First-principles data

NaCaNi4In4 [P-1, #2] / r2SCAN meta-GGA / incompressibility: 66 GPa